Computed values

HF-covered Si(100), 0.8 molecules/nm² adsorbed on the clean p(2×2) buckled-dimer reconstruction, 1.18 nm² cell
functional: HSE06//r²SCAN+rVV10
remark: r2SCAN+rVV10 missed its lab check on level shifts
E_vac(modified) − E_vac(unmodified), each relative to the potential deep in the slab: 0.12 eV

restructured bare (001) surface of monoclinic HfO₂ following uptake of 17.1 HF per nm², 1.05 nm² cell
functional: rev-vdW-DF2//r²SCAN+rVV10
remark: a rebuilt layer, which a real surface needn't reach
E_vac(modified) − E_vac(unmodified), each relative to the potential deep in the slab: -1.11 eV